DFT results

DFT (PBEsol) predicts that Ge2Ni3Pd in P4mm has a bulk modulus B of 185 GPa.